Calculated properties

[r²SCAN+rVV10] zirconium ditelluride (space group C2/m, monoclinic): nearest neighbours (Zr–Te) = 2.89 Å
[r²SCAN] Y2PtAl6 (space group P-3m1): absorption of a small sphere in water (400 to 700 nm) = 14 μm²/μm³, absorption of a small sphere in water (700 to 1350 nm) = 4.8 μm²/μm³
[r²SCAN] La₂Ni₂Ge (space group Immm, orthorhombic) (remark: metallic, and in good metals electrons carry most of the heat): bulk over shear modulus = 3.51, longitudinal sound speed = 3.94 km/s, transverse sound speed = 1.79 km/s, mean sound speed = 2.02 km/s, Debye temperature = 221 K, minimum lattice thermal conductivity = 0.56 W/(m K)
[r²SCAN] Sc8Cu2Al (space group C2/m): formation energy = -0.12 eV/atom
[r²SCAN+U shifted to the HSE06 gap] Na₂CoTeO₆ (space group Cc, monoclinic): refractive index at long wavelengths = 2.06, electronic permittivity = 4.23, refractive index at 589 nm = 2.16, birefringence at long wavelengths = 0.200, birefringence at 589 nm = 0.257, Abbe number = 12
[r²SCAN shifted to the HSE06 gap] LaRhSbO₆ (space group P312, trigonal): calculated onset above band gap = 0.10 eV, onset of direct absorption at 10 per μm = 2.01 eV, direct absorption at 589 nm = 26 per μm, efficiency of an ideal solar cell 0.5 μm thick by direct absorption = 19.2 %
[r²SCAN+U] InVO(PO₄) (space group P-1, triclinic): elastic constant (C44) = 57.3 GPa, elastic constant (C55) = 77.2 GPa, elastic constant (C66) = 56.7 GPa, elastic constant (C14) = 11.1 GPa, elastic constant (C15) = -5.3 GPa, elastic constant (C16) = -1.5 GPa
[r²SCAN] NiRh4Pt7 (space group P-3m1): volume = 14.5 Å³/atom
[r²SCAN+U] Ag₂NiMnO₄ (space group P2/m, monoclinic): electrons per atom (filled shells, Ag 4d) = 9.7, band centre from the valence band top (filled shells, Ag 4d) = -3.83 eV, electrons per atom (filled shells, Ni 3d) = 8.2, band centre from the valence band top (filled shells, Ni 3d) = -2.92 eV, electrons per atom (filled shells, Mn 3d) = 4.8, band centre from the valence band top (filled shells, Mn 3d) = -4.94 eV
[r²SCAN shifted to the HSE06 gap] Tutton's salt K₂Zn(SO₄)₂·6H₂O: refractive index at 589 nm (perpendicular to the bc plane) = 1.51, refractive index at 589 nm (along b) = 1.51, refractive index at 589 nm (along c) = 1.52 [expt.: refractive index 1.5073 (single crystal, at 431 nm, greatest principal value), refractive index 1.4969 (at 589 nm, greatest principal value, 298 K)]
[r²SCAN] La₂Cu₃GaAl₄ (space group P-4m2, tetragonal): formation energy = -0.48 eV/atom
[r²SCAN] Ti₂VAg (space group P4/mmm, tetragonal): mean Bader charge (Ti) = 0.82 e, mean Bader charge (V) = -0.57 e, mean Bader charge (Ag) = -1.08 e